First-principles data

1. otherwise uncovered AlN(112̄0), reaction NH3(g) + C2H5* → NH2* + C2H6(g) (exchange with a surface group; the molecule's H atom bonds to the surface group's C atom, and the rest of the molecule stays on the surface) at a surface Al atom, H* on a neighboring N, 1.07 nm² periodic cell: r²SCAN+rVV10 (remark: charges from the smooth valence density) QTAIM charge on the reacting Al atom at the transition state 2.39 e, QTAIM charge on the reacting C atom at the transition state -0.43 e, QTAIM charge on the reacting N atom at the transition state -1.46 e, QTAIM charge on the reacting H atom at the transition state 0.36 e